Computed values

According to DFT-r2SCAN, Ca2Sc3Pt4 [P21/c] has a Sc 3d orbital occupancy per atom of 1.8, a mean energy of the filled scandium 3d states measured from the Fermi level of -2.65 eV, a Pt 5d orbital occupancy per atom of 9.2 and a mean energy of the filled platinum 5d states measured from the Fermi level of -3.52 eV.
According to DFT-r2SCAN, Zr6CoGe2 [P-62m] has a Ge 4p orbital occupancy per atom of 3.1 and a mean energy of the filled germanium 4p states measured from the Fermi level of -2.60 eV.
According to DFT-r2SCAN, La2Rh2Au3 [C2/m] has a La 5d orbital occupancy per atom of 2.1, a mean energy of the filled lanthanum 5d states measured from the Fermi level of -2.72 eV, a La 4f orbital occupancy per atom of 0.2, a mean energy of the filled lanthanum 4f states measured from the Fermi level of -2.00 eV, a Rh 4d orbital occupancy per atom of 8.4 and a mean energy of the filled rhodium 4d states measured from the Fermi level of -2.17 eV.
According to DFT-r2SCAN, LiGaSi2O6 [P21/c] has a Ga 4s orbital occupancy per atom of 0.5, a VBM-referenced center of mass of the occupied Ga 4s partial DOS of -6.11 eV, a Ga 4p orbital occupancy per atom of 0.8, a VBM-referenced center of mass of the occupied Ga 4p partial DOS of -3.95 eV, a Si 3p orbital occupancy per atom of 0.9 and a VBM-referenced center of mass of the occupied Si 3p partial DOS of -4.35 eV.
According to DFT-r2SCAN, HfZr3Sn2 [P-4m2] has a Hf 5d orbital occupancy per atom of 3.1, a mean energy of the filled hafnium 5d states measured from the Fermi level of -1.58 eV, a Zr 4d orbital occupancy per atom of 3.1, a mean energy of the filled zirconium 4d states measured from the Fermi level of -1.59 eV, a Sn 5s orbital occupancy per atom of 1.3 and a mean energy of the filled tin 5s states measured from the Fermi level of -7.94 eV.
At the DFT-r2SCAN level, Pu2Rh3Al [R-3m] shows an Al 3p orbital occupancy per atom of 1.8 and a mean energy of the filled aluminum 3p states measured from the Fermi level of -3.16 eV.
According to r²SCAN+rVV10, AgTeSe3 [C2/m] has a Se 4p orbital occupancy per atom of 4.4 and a mean energy of the filled selenium 4p states measured from the Fermi level of -3.14 eV.
At the DFT-r2SCAN level, Gd2Co2Hg [Cmmm] shows a Hg 5d orbital occupancy per atom of 9.9 and a mean energy of the filled mercury 5d states measured from the Fermi level of -7.57 eV.